{"formula": "Sc2Ge4TaNbO16", "sg": "C2", "xc": "DFT (PBEsol)", "energy of mixing ΔE_mix (reference states: ScGe2NbO8 and ScGe2TaO8, both in space group I-4) [meV/atom]": 0.028}